First-principles data

compound	space group	case	theory	remark	result
Mg2AsH	R-3m	-	PET-MAD-S 1.6+D3(BJ) (machine-learned potential)	-	shear modulus (Hill average) 22.08 GPa; Young's modulus (Hill average) 56.94 GPa; elastic constant C11 86.73 GPa; elastic constant C12 20.04 GPa; elastic constant C13 23.65 GPa; elastic constant C33 99.15 GPa
PdCa3Ba	I4mm	-	PET-OMat-S (machine-learned potential)	-	lowest optical phonon at the zone centre (negative if imaginary) 55.35 cm⁻¹
ordered In0.5Al0.5Zn	P4/mmm	in the unit cell of InAlSn2	HSE06	-	density of states within about 0.2 eV of the Fermi level 0.441 states/eV per atom; mean Fermi velocity 10.71 10⁵ m/s
ordered Ga0.75Al0.25P0.25As0.75	R3m	-	MACE-MPA-0 (machine-learned potential)	without LO-TO splitting	top optical phonon 346 cm-1
SrAg5	F-43m	on the lattice of CaAg5	r²SCAN	-	lowest optical phonon at the zone centre (negative if imaginary) 59.40 cm⁻¹
Zr3Sc	P4/mmm	-	GGA-PBEsol	-	volume 22 Å³/atom
NiMgO2	P4/mmm	-	r2SCAN+rVV10	-	volume 9 Å³/atom
ordered Na0.5Li1.5BF5	C2/m	-	GGA-PBEsol	-	mean electron mass 0.69 m_e
ordered Zr0.5Ti2.5WZn2	I4/mmm	-	GGA-PBEsol	-	elastic constant C33 165.6 GPa; elastic constant C44 70.30 GPa; Poisson's ratio (Hill average) 0.320; longitudinal speed of sound in a polycrystal 5.049 km/s; transverse speed of sound in a polycrystal 2.599 km/s; elastic Debye temperature 345.6 K
ZnCoB	P4/nmm	-	r²SCAN	-	resistivity from phonons at 300 K (in the basal plane) 12.82 μΩ cm; resistivity from phonons at 300 K (along c) 22.84 μΩ cm; electron-phonon coupling constant λ 0.242; electrons' mean free path at 300 K 13.02 nm
MoAgLiO4	I-4	-	GGA-PBEsol	without LO-TO splitting	top optical phonon 870 cm-1
ordered Cu4Sn0.5Si0.5	P4/m	-	HSE06	-	energy of formation 0.0 eV/atom